Computed values

Task: estimate the r²SCAN+rVV10 with HSE06 band edges result for a Fm-3m rubidium fluoride (100)/P63/mmc InGaO3 (0001) junction.
Answer: VBM of RbF relative to InGaO3 -0.547 eV and CBM of RbF relative to InGaO3 3.90 eV

Q: What does DFT (PBEsol) give for monoclinic BiInHf2O8 (bismuth indium hafnium oxide) (P2, monoclinic)?
A: The volume is 12.6 Å3/atom.